First-principles data

formula & symmetry & system & method & remark & result \\
\hline
interstitial H in loosely packed, low-density amorphous InGaZnO$_{4}$ (5.53 g/cm³) & - & model 7 (168 atoms/cell) & HSE06 & a learned potential made the glass; the activation energy is too high, to judge by measurements & E$_{m}$ (long-range, from the deepest site), q = +1 1.27 eV \\
β-phase Si$_{3}$N$_{4}$(0001) with surface group densities of 6.0 nm⁻² (NH$_{2}$) and 6.0 nm⁻² (NH) & - & reaction Hf-N-H* + BCl3 → Hf-N-BCl2* + HCl (next cycle's ligand exchange; following N-H* + HfCl4 → N-HfCl3* + HCl and then N-HfCl3* + NH3 → N-HfCl2(NH2)* + HCl and then N-HfCl2(NH2)* + NH3 → N-HfCl(NH2)2* + HCl and then N-HfCl(NH2)2* + NH3 → N-Hf(NH2)3* + HCl; the grafted Hf is bonded to one N and two NH2 of the surface), 1.50 nm² surface cell & transition-state theory on RPBE//r²SCAN+rVV10 & r2SCAN+rVV10 missed its lab check on barriers; the products lie above the transition state & decadic logarithm of the kinetic constant in 1/s for an intermediate crossing the barrier at 100 °C 5.0; decadic logarithm of the kinetic constant in 1/s for an intermediate crossing the barrier at 200 °C 6.9; decadic logarithm of the kinetic constant in 1/s for an intermediate crossing the barrier at 300 °C 8.2; decadic logarithm of the kinetic constant in 1/s for an intermediate crossing the barrier at 400 °C 9.1 \\
2H⁺/2e⁻ reduction of [SnF(OH)$_{4}$(H$_{2}$O)]⁻ to [SnF(OH)$_{2}$]⁻ and 3 H$_{2}$O in water & - & - & PBE0-D3(BJ)/SMD//B3LYP-D4 with no outer waters & the same calculation in ωB97M-V/SMD missed its lab check; the method's mean absolute error on like measurements is 0.38 V & E⁰ vs. standard hydrogen electrode 0.34 V \\
Au$_{3}$Cd & Pm$\bar{3}$m & orientation-averaged, single crystal, diffuse surface scattering (p = 0) & PBEsol + a Boltzmann size-effect model & not checked against measurements; its bulk resistivity comes from a calculation that missed its lab check & resistivity at 295 K for a film thickness of 5 nm 13.7 micro-ohm cm; resistivity at 295 K for a film thickness of 10 nm 9.85 micro-ohm cm; resistivity at 295 K for a film thickness of 20 nm 7.73 micro-ohm cm; resistivity at 295 K for a film thickness of 50 nm 6.42 micro-ohm cm \\
transition state of the gas-phase silylation Ir(MeCp)(cod) + SiH4 → Ir(SiH3)(cod) + MeCpH & - & singlet path, step 2 of 2; MeCpH: 1-methylcyclopentadiene, cod: 1,5-cyclooctadiene & ωB97X-D3(BJ) & - & iridium–carbon distance for the bond that the reaction cleaves 2.09 Å; Mayer bond index of the Ir-C bond that the reaction cleaves 1.60; hydrogen–silicon distance for the bond that the reaction cleaves 2.56 Å; Mayer bond index of the H-Si bond that the reaction cleaves 0.10; Ir-Si bond distance (bond that forms during the reaction) 2.40 Å; Ir–Si Mayer BO (bond made in the reaction) 0.83 \\
CF$_{2}$ adsorbed on hydroxylated rutile SnO$_{2}$(110), with 4.7 terminal OH and 4.7 bridging OH per nm² & - & coverage 0.78 per nm², reacted: CHOF2 (with OH from the surface, on Sn) & r²SCAN+rVV10 & not checked against measurements; depends on the slab's thickness; other products may be lower & reactive adsorption energy relative to the gas-phase molecule (negative = exothermic) -2.15 eV \\
the gas-phase dissociative ionization e⁻ + Hf(OMe)4(OH2) → Hf(OMe)4⁺ + H2O + 2 e⁻ & - & - & B2GP-PLYP-D3(BJ)//ωB97X-D3(BJ) & not checked against measurements & 0 K thermochemical threshold energy 9.59 eV \\
Cu (111), bare & - & reaction HfCp(NMe2)3 → Hf(C5H5)(NMe2)2* + NMe2* (HfCp(NMe2)3 = (cyclopentadienyl)tris(dimethylamido)hafnium) at a full inhibitor layer of trichloro(propyl)silane (bound by Si(nPr)Cl3 → SiC3H7Cl2* + Cl*; 2.0 per nm²), supercell area 1.48 nm², p$_{gas}$ = 10 Pa & transition-state theory on r²SCAN+rVV10 & not checked against measurements; an unconfirmed saddle; the inhibitors move aside, over an unknown barrier; with estimated vibrations & log10 of the frequency factor for reaction of the adsorbed molecule in s⁻¹ at 250 °C 9.8; log10 of the first-order rate constant for reaction of the adsorbed species, in s⁻¹, at 250 °C -6.2 \\
gaseous ZnCl & - & name: zinc monochloride & binary-encounter-Bethe (BEB) theory on Hartree-Fock orbitals with an ωB97M-V threshold & not checked against measurements & 10 eV total electron ionisation (EI) cross-section 0.127 Å²; 12 eV total electron ionisation (EI) cross-section 0.418 Å²; 15 eV total electron ionisation (EI) cross-section 1.47 Å²; 20 eV total electron ionisation (EI) cross-section 2.99 Å²; 30 eV total electron ionisation (EI) cross-section 4.80 Å²; 50 eV total electron ionisation (EI) cross-section 6.18 Å² \\
MoO2Cl adsorbed on Mo/N-terminated β-Mo2N(001) & - & - & rev-vdW-DF2 & - & ΔZPE_ads 0.05 eV; net Bader charge of the adsorbate -1.13 e; adsorbate-induced work function change, one adsorbate per 1.08 nm² 0.27 eV; highest unscaled harmonic adsorbate frequency ω$_{max}$ 722 cm^-1 \\
amorphous SiO2 with 4.1 OH per nm² & - & reaction O-H* + Si(nBu)(OH)3 → O-Si(nBu)(OH)2* + H2O (Si(nBu)(OH)3 = butyltrihydroxysilane), 1.45 nm² cell & r²SCAN+rVV10 & one patch of a glass that a learned potential made; the slab has a lower form & bond distance of the new Si-O bond in the final state 1.62 Å \\
amorphous In-Ga-O with In:Ga = 3:1 & - & O atom (bonded to 3 In and 1 Ga; to 4 In without the defect; 1.76 Å from the defect) at an O vacancy (charge +2; the missing O was bonded to 3 In and 1 Ga; nearest metals Ga at 1.9 Å, In at 2.3 Å, In at 2.5 Å, In at 2.5 Å and In at 3.4 Å) & LAK on r²SCAN geometries & such values missed their lab check; a learned potential made the glass; includes a lasting rearrangement of the glass & ¹⁷O quadrupolar coupling constant C_Q 1.42 MHz \\
bromellite (beryllium oxide) & - & $\mathrm{Co_{i}}$ defect & G₀W₀@r²SCAN + r²SCAN relaxation energies & a lower state may be missing; less sure for a partly filled d or f shell; a charge may not be stable; the host's gap may be too narrow; not converged with the cell's size; not checked against measurements & trap level E$_{t}$ − E$_{v}$ (1-/2-) 9.92 eV \\
AB-type Rh-on-Rh(211) thermal ALD (A = Rh(acac)3, B = HCOOH) & - & doses: 10 Pa for 2 s then 100 Pa for 10 s, with 5 s purges, acac: acetylacetonate & a mean-field microkinetic model on rev-vdW-DF2 (worse than guessing on published processes) & this model missed its lab check; every site acts as a step edge in the model; the model has no sink for the precursor's carbon, so any that stays limits growth; self-limited growth, with solid C favoured & net Rh growth per cycle at 300 °C 1.0 atoms/nm² \\
a-Al$_{2}$O$_{3}$ (7.2 OH/nm²) & - & reaction O-H* + MoCl5 → O-MoCl4* + HCl at a full inhibitor layer of butylsilane (bound by SiH3(nBu) + H* → SiC4H11* + H2; 2.7 per nm²), less one molecule per cell,, supercell area 1.11 nm², p$_{gas}$ = 10 Pa & transition-state theory on r²SCAN+rVV10 & not checked against measurements; one patch of a glass that a learned potential made; the slab has a lower form; with estimated vibrations & log10 of the net rate per site in s⁻¹ at 250 °C, ignoring competing reactions 1.9; log10 of the net rate per site in s⁻¹ at 400 °C, ignoring competing reactions 1.2; log10 of the net rate per site in s⁻¹ at 550 °C, ignoring competing reactions 0.8 \\
an isolated pair of neutral B and Br atoms & - & lowest electronic state found & scalar-relativistic r²SCAN & - & highest occupied molecular orbital energy at a separation of 0.9 Å -3.72 eV; highest occupied molecular orbital energy at a separation of 1 Å -4.09 eV; highest occupied molecular orbital energy at a separation of 1.1 Å -4.33 eV; highest occupied molecular orbital energy at a separation of 1.2 Å -4.53 eV; highest occupied molecular orbital energy at a separation of 1.3 Å -4.72 eV; highest occupied molecular orbital energy at a separation of 1.4 Å -4.94 eV \\
F⁻ attack on a Si(OSiH$_{3}$)$_{3}$-OSiH$_{3}$ cluster representing SiO$_{2}$ with Si–O bond rupture in aqueous medium & - & 1 M etchant, 3 more waters treated explicitly, associative channel & ωB97M-V/C-PCM//B3LYP-D4 & this method missed its lab check; in ωB97M-V/SMD it lies below a neighboring minimum, so is no barrier from that side & activation free energy from the separated reactants to the first transition state (Si–F bond formation) at 25 °C 45.4 kJ mol⁻¹ \\
cubic boron arsenide & F$\bar{4}$3m & $\mathrm{C_{As}}$ defect, defects of charge -1 at 1×10²⁰ cm⁻³, 300 K, single-mode relaxation time approximation, no scattering by free electrons or holes & r²SCAN + T-matrix and Boltzmann transport & this method missed its lab check on dopants that give free carriers & frequency below which phonons contribute 50% of κ$_{L}$ 3.6 THz; cutoff phonon mean free path for 50% accumulation of κ$_{lat}$ 360 nm \\
amorphous In-Zn oxide (In:Zn = 1:2) & - & O atom (bonded to 5 Zn; 3.59 Å from the defect) at interstitial H (charge +1; as a hydroxyl; nearest metals Zn at 2.4 Å, Zn at 2.6 Å, Zn at 2.6 Å, Zn at 2.6 Å and Zn at 2.7 Å) & HSE06 on r²SCAN geometries & such values missed their lab check; a learned potential made the glass; the structure isn't a minimum in HSE06 & ¹⁷O quadrupolar coupling constant C_Q 1.91 MHz \\
hydroxylated monoclinic HfO2(001), with 7.6 bridging OH per nm² & - & surface O atom (bonded to H and 2 Hf; accepting an H bond from O, donating an H bond to O; 0.2 Å below the adsorbate-free surface's top heavy atom) beside reacted acetylacetone (enol) (split into C5H7O2 (on Hf) and H (on O)), coverage 0.95 per nm² & PBEsol ΔSCF on r²SCAN+rVV10 geometries & its lab check passed, but had no case like this; other products may be lower & O 1s XPS binding energy referred to the vacuum level of the surface before adsorption and calibrated to a single measured peak 536.32 eV; XPS chemical shift of O 1s from the substrate component 0.91 eV \\
gallium nitride & P6$_{3}$mc & Si_Ga at an a-type edge threading dislocation, Burgers vector 1/3⟨11-20⟩, line along [0001], glide plane (1-100), core structure: 5/7 ring, one defect per 10.4 Å of line & r²SCAN & - & shortest interatomic distance from Si in the bulk crystal (charge state +1) 1.78 Å; Löwdin partial charge of Si in the bulk for the +1 charge state 1.46 e \\
the reaction CH2NH2* → CH2NH* + H* on Mo(321) & - & - & optB88-vdW//rev-vdW-DF2 & not checked against measurements & Δ$_{r}$E for separately adsorbed species -0.73 eV \\
lutetium-doped GaN, hexagonal BN-like polymorph with planarity enforced, 8.33% cation-site doping & - & wz (0001) in-plane lattice, ε$_{∥}$ = -2%, 1 SQS, Ga$_{44}$Lu$_{4}$N$_{48}$ & r²SCAN+rVV10 & not checked against measurements & lattice constant a 3.157 Å; c lattice parameter 5.588 Å \\
a-InGaZnO (In:Ga:Zn = 2:3:1) & - & Ga atom (neighbours O at 1.81, 1.87 and 1.87 Å; H at 1.60 Å; nearest metal Zn at 3.04 Å; 1.6 Å from the defect) at an O vacancy holding two H (charge +2; as one H on metal and a hydroxyl; the missing O was bonded to 2 In, 1 Ga and 1 Zn; nearest metals Ga at 1.8 Å, In at 2.2 Å, Zn at 2.5 Å, In at 2.5 Å and In at 3.6 Å) & HSE06 on r²SCAN geometries & such values missed their lab check; a learned potential made the glass & ⁷¹Ga quadrupole coupling C_Q (eQV_zz/h) 14.9 MHz; η$_{Q}$ 0.78 \\